First-principles data

[DFT-r2SCAN] Pd5InS in P4/mmm: volume per atom = 15.8 A^3/atom
[DFT-r2SCAN] Nb6WMn in I4/mmm: ħω_p = 5.01 eV, r.m.s. Fermi speed = 4.09 ×10⁵ m/s, ρλ = 8.64 ×10⁻¹⁶ Ω m², smallest principal plasma frequency = 3.98 eV, Drude plasma energy (maximum over directions) = 5.45 eV, product of bulk resistivity and mean free path (ρ_0λ) along the optimal axis = 7.33 ×10⁻¹⁶ Ω m²
[DFT-r2SCAN] LiOsF6 in R-3: hole effective mass m_h* in the (001) plane = 11 m_e, hole effective mass along c = 7.4 m_e
[DFT-r2SCAN] Sc2PtIn in P4/mmm: volume-normalized absorption cross section of a small nanosphere in water (400–700 nm) = 19 μm²/μm³, volume-normalized absorption cross section of a small nanosphere in water (700–1350 nm) = 7.0 μm²/μm³
[DFT-r2SCAN] Tl2ScF5 in C2/c: conduction-band effective mass = 0.61 m_e
[DFT-r2SCAN] Ca4BiO(PO4)3 in P21/m: formation energy relative to the convex hull = 1 meV atom⁻¹, atomisation energy per atom = 5.65 eV per atom, volumetric mass density = 4.16 g/cm³, ΔH_f (incl. SOC) = -2.880 eV per atom
[DFT-r2SCAN] RbV2SbO8 in Pnma: hole effective mass along the b axis = 2.2 m_e, hole effective mass along [100] = 19 m_e, hole effective mass along c = 40 m_e
[DFT-r2SCAN] Sr3Ga2Si2 in Immm: average Bader charge of Sr = 1.33 e, average Bader charge of Ga = -0.57 e, average Bader charge of Si = -1.42 e
[DFT-r2SCAN] LiAlB14 in Imma: average Bader charge of Li = 0.91 e, average Bader charge of Al = 2.45 e, average Bader charge of B = -0.24 e
[r2SCAN+rVV10] La3MgO in Pmmm: bare Drude plasma energy = 3.66 eV, lowest principal unscreened plasma frequency = 3.25 eV, lowest plasmon energy = 11.18 eV, plasmonic quality factor −ε_1/ε_2 at 633 nm = 0.58, total solar absorptance of an opaque surface = 36 %, daylight transmission at 10 nm thickness = 33 %
[DFT-r2SCAN] Nb5Mo4Ru in P4/mmm: Nb–Mo nearest-neighbor distance = 2.76 Å, Nb–Ru nearest-neighbor distance = 2.78 Å
[DFT-r2SCAN] Rh2VGe in Cmcm: D(E_F) = 0.62 per eV per atom
[DFT-HSE06] K2NiF4-type Cs2AgF4 in I4/mmm: calculated VBM–CBM gap = 0.32 eV [experimental value: Cs2AgF4 (phase not stated): optical gap 2.2 eV (optical absorption)]
[r2SCAN+rVV10] KSrP in Pnma: K 3p electron count per atom (filled states) = 6.0, normalized first moment of the occupied K 3p projected density of states about the VBM = -14.28 eV, P 3p electron count per atom (filled states) = 4.9, normalized first moment of the occupied P 3p projected density of states about the VBM = -0.50 eV
[DFT-r2SCAN] BaCuZnP2 in C2/m: D(E_F) = 0.30 per eV per atom
[DFT-r2SCAN] Ti2Zn3Ga3 in Pmmm: ε′(633 nm) = 8.6, imaginary part of the dielectric function at 633 nm = 21
[r2SCAN+rVV10] C14H12ClN3OS in P-1: density-of-states mass of conduction electrons = 5.0 m_e, CB effective density of states at room temperature = 2.8e+20 cm^-3, ΔE to next CB = 0.03 eV, hole density-of-states effective mass = 16 m_e, effective valence band density of states (300 K) = 1.5e+21 cm^-3, energy separation between the two highest valence bands = 0.19 eV
[DFT-r2SCAN] TiVB2 in Amm2: avg. Im ε_inter for λ from 800 to 2500 nm = 20
[DFT-r2SCAN] Ca3Zn4Sn2 in C2/m: ε″ (interband, 3 eV) = 9.2, ε″ (interband, 5 eV) = 5.5
[r2SCAN+U+rVV10] NiPuBr6 in C2/m: electron effective mass along a direction 3° from [10−1] = 6.3 m_e
[r2SCAN+U shifted to the HSE06 gap] Cs2Li2CoO4 in P-1: energy at which direct absorption first reaches 1 per micrometre = 3.29 eV, calculated E_onset − E_g = 0.04 eV, energy at which direct absorption first reaches 10 per micrometre = 3.57 eV, direct absorption coefficient at 589 nm = 0.00 per μm, theoretical maximum power conversion efficiency of a 0.5 μm thick solar cell from direct absorption = 2.2 %
[r2SCAN+rVV10] C10H24Cl3CuN in P-1: formation energy relative to the convex hull = 57 meV atom⁻¹, atomisation energy per atom = 4.02 eV per atom, volumetric mass density = 1.54 g/cm³
[DFT-r2SCAN] LaPdAuAl2 in P4/nmm: average Bader charge of La = 1.60 e, average Bader charge of Pd = -1.76 e, average Bader charge of Au = -2.92 e, average Bader charge of Al = 1.54 e
[r2SCAN+rVV10] C4H9NOS2 in P-1: N 2p electron count per atom (filled states) = 3.0, normalized first moment of the occupied N 2p projected density of states about the VBM = -4.65 eV, S 3p electron count per atom (filled states) = 4.0, normalized first moment of the occupied S 3p projected density of states about the VBM = -2.15 eV
[DFT-r2SCAN] Sc6In2C in Fm-3m: calculated VBM–CBM gap = 0.00 eV
[r2SCAN+rVV10] AgTe in Pnma: energy separation between the two highest valence bands = 0.00 eV
[DFT-r2SCAN] Ba2CaMg2 in P2_1/m: Ca magnetic moment = 0.04 Bohr magnetons
[r2SCAN+rVV10] PdC10N2H8I2Cl2 in P-1: average Bader charge of N = -1.26 e, average Bader charge of H = 0.12 e, average Bader charge of Pd = 0.78 e, average Bader charge of C = 0.16 e, average Bader charge of I = 0.19 e, average Bader charge of Cl = -0.57 e
[DFT-r2SCAN] Rb4KCu3F12 in I4/mmm: valence-band separation E_v1 − E_v2 within the VBM spin channel = 0.00 eV
[DFT-r2SCAN] Mg3Rh2AgIn3 in P-62m: ΔH_f = -0.32 eV per atom
[r2SCAN+rVV10] Rb(O2)F2 in P-1: O NQCC (absolute value) = 8.29 MHz, highest NQR transition frequency for O = 2.34 MHz, principal EFG component V_zz at the F site = 12.1 ×10²¹ V/m², EFG asymmetry (F) = 0.04
[DFT-r2SCAN] BaPd4Si4 in I4/m: ħω_p = 1.89 eV, r.m.s. Fermi speed = 3.83 ×10⁵ m/s, ρλ = 64.6 ×10⁻¹⁶ Ω m², smallest principal plasma frequency = 1.57 eV, Drude plasma energy (maximum over directions) = 2.40 eV, product of bulk resistivity and mean free path (ρ_0λ) along the optimal axis = 42.5 ×10⁻¹⁶ Ω m²